First-principles data

r2SCAN+SOC gives AuPtRhTi (I-4m2) a near-Fermi-level density of states (DOS, window half-width ≈ 0.4 eV) of 0.565 states/eV per atom. DFT-PBEsol gives a Zr dopant on a Ta site in Ta2Cr2C3 (P-1) (1 in 10) a near-Fermi-level density of states (DOS, window half-width ≈ 0.4 eV) of 0.493 states/eV per atom. DFT-r2SCAN predicts that Hf substituting for Ba (5-fold site) in Ba4Au3 (P-1) (1 in 20) has a near-Fermi-level density of states (DOS, window half-width ≈ 0.4 eV) of 0.789 states/eV per atom. vdW-DF3-opt2 predicts that a neutral N vacancy (next to 2 Hf and 4 Ti) in HfTi3C2N2 (P4/mmm) (32-atom cell) has a near-Fermi-level density of states (DOS, window half-width ≈ 0.4 eV) of 0.312 states/eV per atom. AM05 predicts that Mg17Ba2 (R-3m) has a near-Fermi-level density of states (DOS, window half-width ≈ 0.4 eV) of 0.512 states/eV per atom. DFT-r2SCAN gives a Sb dopant on a P site in MgSr3P (Pm-3m) (1 in 8) a near-Fermi-level density of states (DOS, window half-width ≈ 0.4 eV) of 0.816 states/eV per atom. DFT-r2SCAN gives a Cu dopant on a Mg site in Gd3MgO (R-3m) (1 in 6) a near-Fermi-level density of states (DOS, window half-width ≈ 0.4 eV) of 0.771 states/eV per atom, a spin polarisation near the Fermi level of 0.28 %, a net spin magnetic moment per cell of 0.192 Bohr magnetons and a largest atomic spin magnetic moment of 7.135 Bohr magnetons. r2SCAN+rVV10 predicts that Ti2C (Fd-3m) has a near-Fermi-level density of states (DOS, window half-width ≈ 0.4 eV) of 0.494 states/eV per atom.